IrLaGeSi2 (space group I4mm, tetragonal) by r²SCAN -> net magnetic moment 0.00 μB/atom
Zr7O11N2 (space group P1, triclinic) by r²SCAN -> net magnetic moment 0.00 μB/atom
Zr3RhN (space group Cmcm) by r²SCAN -> net magnetic moment 0.00 μB/atom
Ra3Si6O9N4 (space group P3, trigonal) by r²SCAN -> net magnetic moment 0.00 μB/atom
CaSnO3 (space group Pnma) by r²SCAN -> net magnetic moment 0.00 μB/atom
CaPdGe (space group Imm2) by r²SCAN -> net magnetic moment 0.00 μB/atom
GaInAg2O4 (space group P2/m, monoclinic) by HSE -> net magnetic moment 0.00 μB/atom
AgCa2O3 (space group C2/m, monoclinic) by r²SCAN -> net magnetic moment 0.00 μB/atom
Ag3Pd2Li (space group P4/mmm, tetragonal) by r2SCAN+rVV10 -> net magnetic moment 0.00 μB/atom
spinel MgIn2O4 (space group Fd-3m) by r²SCAN -> net magnetic moment 0.00 μB/atom
Rh2Zr4N (space group Fd-3m, cubic) by r²SCAN -> net magnetic moment 0.00 μB/atom
alpha-SrSiO3 (space group C2/c) by PBE0 -> net magnetic moment 0.00 μB/atom